Computed values

Within HSE06, Fe on Ga's site next to S on N's site in wurtzite GaN in P63mc (charge 0, spin 2, about Cs symmetry, nucleus: Ga with 4 N at 1.95 to 1.96 Å, 4.76 Å from the atom with the most spin) (remark: the isotropic part lacks core polarization) is found to have a gallium-69 contact hyperfine constant of 9.39 MHz and a ⁶⁹Ga anisotropic hyperfine parameter b (A∥ = a + 2b) of 0.81 MHz.